Simulation summary

At the r2SCAN+rVV10 level, a free-standing (010) slab of antipolar orthorhombic (Pbca) HfO2 with 6 cation layers (indexed with a = 10.0 Å, b = 5.2 Å, c = 5.0 Å, coverage of 2 HF per 50 Å² on each surface) (remark: the same calculation in HSE06 missed its lab check; sensitive to the arrangement of H; the k-mesh can miss a band edge) shows an ionisation energy from the bulk band edge (mean of both faces) of 7.86 eV.
At the r2SCAN+rVV10 level, a freestanding ZrO2 membrane with (101) faces and 5 cation layers, derived from the polar oIII polymorph (Pca2_1) (polar axis ∥ c, adsorbate-free) (remark: not checked against measurements; it may have no barrier to the lower form; only metastable; the k-mesh can miss a band edge) shows an ionization potential (IP) on the positive-polarization side of 5.22 eV, an ionization energy of the negative polar surface of 6.62 eV, an EA (positive polar face) of 1.78 eV, an Eea (negatively polarised face) of 3.17 eV and a calculated energy band gap (counting any surface states) of 3.44 eV.
According to one-shot HSE06 on r2SCAN+rVV10 orbitals and geometries, a free-standing (100) film of 6 cation layers cut from antipolar orthorhombic (Pbca) Hf0.5Zr0.5O2 (indexed on a 10.0 × 5.2 × 5.1 Å cell, Hf and Zr in alternate planes, with 1 × (O replaced by 2 Cl) on each face per 27 Å² cell) (remark: this method missed its lab check; the k-mesh can miss a band edge) has an ionisation energy from the bulk band edge (mean of both faces) of 9.75 eV.